First-principles data

At the rVV10 level, Ca2PbI6 (C2/m) shows a shear modulus (VRH average) of 7.34 GPa, a polycrystalline Young's modulus (Hill) of 19.11 GPa and a Poisson's ratio (Hill) of 0.302.
At the r²SCAN+SOC level, Bi3Ga3In2Sb2 (C2, no. 5) shows an electronic DOS in a window of about ±0.4 eV centered on the Fermi energy of 0.072 states/eV per atom.
At the GGA-PBEsol level, As3GaIn3N (Cm, no. 8) (remark: doubtful: the cell and its end members may not have kept one structure) shows a formation energy referenced to the Cm phases of Ga4NAs3 and In4NAs3 of 71.71 meV per atom.
At the LDA level, Ga2Ni4YZr (P-6m2, no. 187) shows a mean atomic volume of 14.5 Å^3/atom.